## Ta₂GaC(0001) (P6₃/mmc)/As₂Te₃(100) (C2/m) junction
r2SCAN+rVV10 results
remark: this method failed a lab check: work of separation
work of separation: 3.10 J/m2

## Ir(001) coating on CaF₂(111)
r2SCAN+rVV10 with HSE06 band edges results
Schottky barrier to the conduction band: 4.76 eV

## Pm-3m HoTl(110) on Pm-3m Ca3PN(110)
r2SCAN+rVV10 results
shortest interatomic distance across the interface: 2.16 Å
potential step due to the interface dipole: 2.34 eV

## crystalline Ta3ScC4 on amorphous Al2O3 with 2 O/nm² between them
r²SCAN results
remark: a learned potential made the glass; this method failed its lab check
Φ_m,eff: 5.380 eV

## TiSi₂(010) (Cmcm)/MgTe₂(100) (Pa-3) junction
r2SCAN+rVV10 results
remark: this method failed a lab check: work of separation
work of separation: 1.28 J/m2

## Sb on Ga2AsP(001)
r²SCAN results
interfacial energy σ: 0.68 J/m2

## Cmc21 BaZnF4(110) on P-3m1 CaZn2P2(10-11)
r2SCAN+rVV10 results
work of separation: 0.89 J/m2
shortest interatomic distance across the interface: 2.11 Å
potential step due to the interface dipole: 0.06 eV

## GaN/a-Ga₀.₈Al₀.₂O₁.₅ interface
dielectric-dependent PBE0 results
remark: a learned potential made the glass
calculated E_g of the dielectric: 5.013 eV